DFT results

Within PBEsol, GaRb6BAs4 (C2, No. 5) (lattice fixed to that of Cs6GaBAs4) is found to have an electron effective mass of 0.31 m_e.

NiNa3O2 (P42/mnm, No. 136) was studied in N12-SX, where its calculated band gap equals 3.3 eV.